First-principles data

According to HSE06, monoclinic BaCO3 in P21/m (at 4 GPa) has a calculated minimum vertical band gap of 6.594 eV.